First-principles data

When ordered Cd0.5Hg0.5S [Pna21] is calculated with HISS, the theoretical largest spacing between adjacent energy levels near the Fermi level is 1.774 eV and the theoretical ε(lowest unoccupied) − ε(highest occupied) is 1.774 eV.

We ran PBEsol on Cd2 Mg1 S1 Se2 (1 0 0) [Cmc21] (6.3 Å thick film) and found that its electron affinity (EA) is 3.94 eV.

When ordered Mg0.25Cd0.75Te (0 1 0) [Cm] (9.2 Å thick film) is calculated with HSE06, the theoretical smallest direct gap is 2.637 eV.

When Hg1 S2 Sn1 (11-20) [P-3m1] (5.4 Å thick film) is calculated with rev-vdW-DF2, the γ_surf is 0.53 J/m².